Calculations on cation-ordered rocksalt lithium orthoniobate with DFT (r2SCAN) yield a minimum niobium–oxygen bond distance d_min of 1.88 Å and a minimum lithium–oxygen bond distance d_min of 2.05 Å.
With DFT (r2SCAN), we obtain for a vacant As site paired with an O substitutional on As in cubic gallium(III) arsenide (remark: the host may rearrange around O_As–v_As(+2); O_As–v_As can rearrange into a lower defect; v_As can rearrange into a lower defect) a pairing energy (positive = bound) for O_As (q = +1) + Va_As (q = +1) → (O_As–Va_As) (q = +2) of 0.38 eV.